Calculated properties

formula; case; functional; bond length Cl-Ta [Å]; bond length Cl-Co (to the surface) [Å]; height above the adsorbate-free surface's top heavy atom [Å]
bare Co(0001); "Cl atom (bonded to Ta, and to Co of the surface; one of 2 alike) of intact adsorbed TaCl5, coverage 1.19 per nm²"; r2SCAN+rVV10; 2.40; 2.37; 2.4